Computed values

| formula | space group | case | method | remark | result | experiment |
|---|---|---|---|---|---|---|
| Al2F9In | P321 | (0001) surface | r2SCAN | - | surface energy 1.09 J/m² | - |
| HgKO9P3 | P212121 | - | r²SCANh | - | calculated energy gap 4.73 eV | - |
| La5Pt2 | C2/c | - | r2SCAN | - | E_form -0.79 eV atom⁻¹ | - |
| SrCuScTe3 | Cmcm | - | r2SCAN | - | density 5.71 g cm⁻³; formation energy with respect to competing phases -3 meV/atom; atomization energy per atom 4.06 eV atom⁻¹ | - |
| BiSb3Te6 | R-3m | - | r2SCAN | the doped crystal may be unstable | electron-phonon coupling strength calculated with r2SCAN for 0.05 added electrons per atom 0.86; α²F-weighted log-average phonon energy from r2SCAN with 0.05 excess electrons per atom 9.3 meV; anisotropic Tc at a doping of 0.05 electrons per atom (r2SCAN) 6.0 K; r2SCAN-calculated critical temperature for superconductivity at an electron doping level of 0.05 per atom 5.7 K | - |
| Mo5Nb | Cmmm | (0 4 1) surface | r²SCAN+rVV10 | - | surface energy 3.61 J/m² | - |
| AsS4Sc5 | Immm | - | r2SCAN | - | E_form -2.01 eV atom⁻¹ | - |
| Ca4O19Os6 | I23 | - | r2SCAN | - | bulk elastic modulus 136 GPa | - |
| BaSe3 | P-421m | (1 0 0) surface | r²SCAN+rVV10 | - | surface energy 0.53 J/m² | - |
| Ca3Ga2N4 | C2/c | - | an optimally tuned hybrid with spin-orbit coupling | - | calculated energy gap 3.33 eV | - |
| Bi3O7Ta | P-1 | - | r²SCAN+rVV10 | - | bulk elastic modulus 87 GPa | - |
| HgO | P3221 | - | HSE06+D3 | - | magnetic moment 0.00 Bohr magnetons per atom | - |
| Ca3GeN3 | R-3 | - | r2SCAN | - | density 3.45 g cm⁻³; formation energy with respect to competing phases -2 meV/atom; atomization energy per atom 4.48 eV atom⁻¹ | - |
| CaF4Zn | I41/a | - | r2SCAN | - | magnetic moment 0.00 Bohr magnetons per atom | - |
| (C5H6N5)2Cl2·H2O | P2/c | - | a fit to the RPA's screening (on r²SCAN's bands) | - | inverse screening length μ 1.29 Å⁻¹ | - |
| O4Sr2Zr | P42/ncm | - | an optimally tuned hybrid (PBE-based) | - | tuned SR EXX fraction 25.5 %; second central moment of the Wannier function used in the tuning procedure 1.29 Å² | - |
| Ta5Ge3 | I4/mcm | - | r²SCAN, for the best-conducting or the mean polarisation | above a zero of ε1 at 1.78 eV that is too damped to count | lowest plasmon resonance energy (max-conductivity or avg. polarization) 20.76 eV | - |
| AuCu2Sb8Y4 | I-42m | - | Meep, on r²SCAN+rVV10 | - | WGP ER (λ = 365 nm) 30.7 dB; wire-grid transmittance T at λ = 365 nm 66 % | - |
| GeSe | Cmcm | - | r²SCAN+D4 | - | E_form -0.22 eV atom⁻¹ | GeSe (Pnma): formation enthalpy -50.3 kJ/mol (298.15 K, fluorine combustion calorimetry) |
| ordered ZnSe0.8S0.2 | I-4 | - | optB86b-vdW | - | V/N 22.3 Å³/atom | - |
| stannite CuInS4Zn2 | - | - | r2SCAN | - | density 4.46 g cm⁻³; formation energy with respect to competing phases 5 meV/atom; atomization energy per atom 3.44 eV atom⁻¹ | - |
| P2Se6TlY | P21 | - | r²SCAN+rVV10 | - | aa component of the lattice thermal conductivity tensor at room temperature (BTE with r2SCAN force constants) 0.83 W/mK; lattice contribution to the thermal conductivity along b at room temperature (Boltzmann transport, r2SCAN meta-GGA) 0.86 W/mK; lattice thermal conductivity κL in the c direction at room temperature from the phonon BTE with the r2SCAN functional 0.48 W/mK; Λ50 at room temperature (phonon BTE, r2SCAN) 35.9 nm; r2SCAN-BTE orientationally averaged lattice thermal conductivity at room temperature in the isotopically pure limit 0.73 W/mK; 4-phonon to total scattering rate ratio for heat-carrying modes (phonon BTE, r2SCAN, 300 K) 9.6 % | - |
| B2C5Th4 | C2/m | (0 0 1) surface | r2SCAN | - | surface energy 1.73 J/m² | - |
| ordered Ba0.4Sr0.4Ca0.2TiO3 | Amm2 | (0 1 0) surface | r2SCAN | - | surface energy 1.15 J/m² | - |